Calculations on monoclinic O₁₂W₅ (P2₁, monoclinic) with r²SCAN yield an atomic volume of 11.3 Å3/atom.
With r²SCAN, we obtain for ZnS (Pbam) (partner: Ag(001)) a r2SCAN work of adhesion to Ag(001) of 0.47 J m⁻², a Wad/W_coh with Ag(001) (r2SCAN) of 0.23 and a r²SCAN-calculated excess energy per unit area of the interface with Ag(001) of 0.95 J m⁻².
Calculations on a PtTeSe/MoSe₂ van der Waals heterostructure with HSE06 with r2SCAN's spin-orbit shift yield a theoretical bandgap of MoSe₂ of 1.79 eV and a theoretical bandgap of PtTeSe of 1.13 eV.
Calculations on a film of HfO₂(001) [Pbca] on tetragonal ZnP₂(001) with r2SCAN+rVV10 with HSE06 band edges yield a valence-band offset (HfO₂ minus ZnP₂) of -3.28 eV and a conduction-band offset (HfO₂ minus ZnP₂) of 0.605 eV.
Calculations on Ge/Si0.3125Ge0.6875 on Ge(110) with HSE06 with spin–orbit coupling yield a conduction-band offset (Si₀.₃₁₂₅Ge₀.₆₈₇₅ minus Ge) of -0.0305 eV, a valence-band offset (Ge minus Si₀.₃₁₂₅Ge₀.₆₈₇₅) of 0.207 eV, a theoretical bandgap of Ge of 0.716 eV and a theoretical bandgap of Si₀.₃₁₂₅Ge₀.₆₈₇₅ of 0.893 eV.
With r2SCAN+rVV10, we obtain for cubic BaNbO₃(100) grown on cubic BaMoO₃(100) an interfacial work of separation of 3.20 J m⁻², a d_min (film–substrate) of 2.07 Å and a V_CPD of -0.805 eV.
With r2SCAN+rVV10 with HSE06 band edges, we obtain for a film of rhombohedral LaAlO₃(11-20) on orthorhombic Au₂O₃(010) a valence-band offset (LaAlO₃ minus Au₂O₃) of -0.425 eV and a conduction-band offset (LaAlO₃ minus Au₂O₃) of 2.32 eV.
With r2SCAN+rVV10, we obtain for cubic MgAl₂O₄(110) grown on tetragonal Ba₂CaWO₆(112) an interfacial work of separation of 1.54 J m⁻², a d_min (film–substrate) of 1.95 Å and an interface dipole Δ of 1.57 eV.
Calculations on orthorhombic Ag₃Sn(001) grown on trirutile MgSb₂O₆(001), fit 2 with r2SCAN+rVV10 (remark: this method failed a lab check: work of separation) yield an interfacial work of separation of 1.89 J m⁻².
With r2SCAN+rVV10, we obtain for hexagonal GaN(10-10) grown on tetragonal Sr₃SiO₅(110) an interfacial work of separation of 1.19 J m⁻², a d_min (film–substrate) of 1.86 Å and an interface dipole Δ of 1.91 eV.
Calculations on Fm-3m LiH(100) on Fm-3m LiF(100) with r2SCAN+rVV10 with HSE06 band edges yield a valence-band offset (LiH minus LiF) of 4.89 eV and a conduction-band offset (LiH minus LiF) of -3.00 eV.
With r2SCAN+rVV10 with HSE06 band edges, we obtain for a film of rhombohedral Al₂O₃(01-12) on rhombohedral AlF₃(01-12) a valence-band offset (Al₂O₃ minus AlF₃) of 2.19 eV and a conduction-band offset (Al₂O₃ minus AlF₃) of -0.365 eV.